Crystal & Symmetry & System & Functional & Remark & Surface energy [J/m2] \\
\hline
SrAgZn2In & Imm2 & (100) surface, 8.7 Å film & r2SCAN+SOC & doubtful: it includes the strain energy of another functional's geometry & 0.8 \\
(010)-oriented AgCuAl surface & P21/m, monoclinic & 11.0 Å thick & optPBE-vdW & doubtful: it includes the strain energy of another functional's geometry & 0.9 \\